ScO (P6₃/mmc) by r²SCAN => N(E) within ~0.4 eV of E_F 0.319 states/eV per atom
Fe4Co2Pt5Ni5 (Amm2) by PBEsol => N(E) within ~0.4 eV of E_F 0.868 states/eV per atom, spin polarisation near the Fermi level -48.05 %, largest atomic spin magnetic moment 2.986 Bohr magnetons
MgScGa (Pnma) by r²SCAN => N(E) within ~0.4 eV of E_F 0.511 states/eV per atom
Ti4MoRu3 (P4/mmm) by PBEsol => N(E) within ~0.4 eV of E_F 0.570 states/eV per atom
TiRu₂NiAl₂ (P4mm), Cd incorporated on the Al sublattice (next to 5 Al, 4 Ni, 4 Ru and 1 Ti), 1 of 8 replaced by PBEsol => N(E) within ~0.4 eV of E_F 0.461 states/eV per atom
TaCo (P6₃/mmc), neutral Co-on-Ta antisite defect (16-fold site), 36-atom host supercell by HSE06 => N(E) within ~0.4 eV of E_F 0.757 states/eV per atom
TiW2NbO8 (Imm2) by HSE06 => N(E) within ~0.4 eV of E_F 0.262 states/eV per atom
Co₅Pd₄Ni₃ (Cm), neutral Co vacancy (next to 6 Co, 1 Ni and 5 Pd), 36-atom host supercell by PBEsol => N(E) within ~0.4 eV of E_F 1.166 states/eV per atom, spin polarisation near the Fermi level -66.96 %, cell spin magnetic moment 35.44 Bohr magnetons, largest atomic spin magnetic moment 1.919 Bohr magnetons
BaAuZn₂Ga (I4mm) by LDA => N(E) within ~0.4 eV of E_F 0.479 states/eV per atom
TaW2MoS8 (P1) by r2SCAN+SOC => N(E) within ~0.4 eV of E_F 0.226 states/eV per atom
ZrCuAl (P-6m2), neutral Zr vacancy (site 2 of 2), 36-atom host supercell by LDA => N(E) within ~0.4 eV of E_F 0.705 states/eV per atom
Y2AuAg3 (P4mm) by AM05 => N(E) within ~0.4 eV of E_F 0.379 states/eV per atom
Ti₅Se₄ (I4/m), Na incorporated on the Ti sublattice (7-fold site), 10% Na doping by HSE06 => N(E) within ~0.4 eV of E_F 0.473 states/eV per atom
YCoSi (P4/nmm), neutral Y vacancy, 24-atom host supercell by r²SCAN => N(E) within ~0.4 eV of E_F 0.622 states/eV per atom
CsF2 (I4/mmm) by BEEF-vdW => N(E) within ~0.4 eV of E_F 0.830 states/eV per atom
La₂BiTe (R-3m), Br incorporated on the Te sublattice, 1 of 7 replaced by HISS => N(E) within ~0.4 eV of E_F 0.380 states/eV per atom